## perovskite YRuO₃, under biaxial strain of +1.6% in the (010) plane
PBEsol results
maximum first-shell Ru–neighbour separation r_max: 2.082 Å
lattice strain Δd/d_0 of the (010) planes: -1.515 %

## orthorhombic Sr₂Ru₄Si₃Ge (space group Amm2), under 10 GPa pressure
r²SCAN results
maximum first-shell Ru–neighbour separation r_max: 2.419 Å
(V − V_0)/V_0: -9.075 %